First-principles data

We ran ωB97M-V//ωB97X-D3(BJ) on gaseous Co(MeCp)(chd) (name: (1,3-cyclohexadiene)(methylcyclopentadienyl)cobalt) and found that its Co 3d character of the orbital vacated on vertical ionization is 84 %, its C 2p character of the orbital vacated on vertical ionization is 11 % and its rms radius of the hole orbital for vertical ionization is 1.1 angstrom.